Calculated properties

Crystal  Case  Method  eQV_zz/h for ³⁵Cl [MHz]  Spin density integrated over the atom's Voronoi cell [electrons]
monoclinic ZrO₂  chlorine–fluorine defect pair (Cl_O–F_O), charge +1, spin 1/2, on the O site with 3 Zr at a mean 2.09 Å and the O site with 3 Zr at a mean 2.09 Å, about C1 symmetry, nucleus: Cl with 3 Zr at 2.45 to 2.64 Å, 1 F at 2.61 Å and 3 O at 2.69 to 2.79 Å, part of the defect, 2.45 Å from the atom with the most spin  r2SCAN on HSE06 geometries  10.1  0.020